crystal; symmetry; system; functional; volume [Å³/atom]
trigonal PbSi3C2Ge2; P3m1; pressure: 4 GPa; MACE-MPA-0 (machine-learned potential); 15.9